Calculated properties

VPd5 in Cmmm, (010) surface, 5.7 Å film by r²SCAN -> WF 4.73 eV
Rh3CuAl4 in Pmmm, neutral Al vacancy (next to 8 Rh), 32-atom cell by DFT-LDA -> density of states within about 0.4 eV of the Fermi energy 0.385 states/eV per atom
RbAg$_3$Te$_2$ (rubidium silver telluride) in P-3m1, trigonal, neutral point defect $\mathrm{V_{Rb}}$, 36-site supercell by vdW-DF2 -> calculated widest DOS gap near the Fermi level E$_F$ 1.694 eV, calculated energy separation between the highest filled and lowest empty states 0.000 eV
Pd3Cu2 in P4/mmm by HSEsol -> calculated band gap 0.00 eV
Co$_2$GaGe$_2$ (cobalt gallium germanide) in P-3m1, trigonal, (0001)-oriented surface, thickness t = 9.4 Å by HSE (remark: doubtful) -> WF 4.69 eV
LaPd$_2$O$_4$ (lanthanum palladium oxide) in I4$_1$/a, tetragonal, neutral point defect $\mathrm{V_{La}}$, 28-site supercell by HISS -> density of states within about 0.4 eV of the Fermi energy 0.335 states/eV per atom
V$_3$Ni$_4$Si$_4$ (vanadium nickel silicide) in Immm, orthorhombic, point defect $\mathrm{Ga_{Si}}$ (8-fold site), 1 out of 12 by r²SCAN (remark: doubtful: it includes the strain energy of another functional's geometry) -> substitutional energy 0.36 eV
MoNb$_4$CN$_4$ in P3m1, trigonal, vanadium replacing niobium (site 2 of 4), 1 out of 16 by GGA-PBEsol -> density of states within about 0.4 eV of the Fermi energy 0.196 states/eV per atom